First-principles data

- S at the Σ9 symmetric tilt GB in fcc Ir with boundary plane (114) and tilt axis [1-10], interstitial, 0.8 solute atoms per nm²: r²SCAN (remark: a lower structure may exist) d_min(S-Ir) 2.24 Å, Bader charge of the S solute -0.27 e, change in grain boundary normal expansion with respect to the clean boundary 0.10 Å